Simulation summary

Formula & Method & G [GPa] & E [GPa] \\
\hline
hexagonal osmium monoboride & DFT-r2SCAN & 233 & 578 \\